First-principles data

Formula	Space group	Case	Method	Remark	E_form [eV]
Sr₃PdSn₃Bi₂	P31m, No. 157	Sn(Bi)[0] defect, 27-atom cell, chemical potentials of the pure elements	rSCAN	doubtful: it includes the strain energy of another functional's geometry	0.30
Ge₆SSeTe₄	Pm, No. 6	Se(Ge)[0] defect (next to 1 S), 24-atom cell, chemical potentials of the pure elements	DFT-r2SCAN	-	0.64
MgCdZn₂Se₄	Pmm2, No. 25	Zn(Cd)[0] defect, 32-atom cell, chemical potentials of the pure elements	DFT-PBEsol	-	-0.18
ZrTiNb2N4	P3m1	neutral Ti-on-Zr antisite, 32-atom cell, from the pure elements	DFT-HSE06	doubtful: it includes the strain energy of another functional's geometry	0.10